DFT results

formula  symmetry  functional  remark  electron effective mass m* [m0]
GaAl5P5As  Cm  PBEsol  doubtful  0.32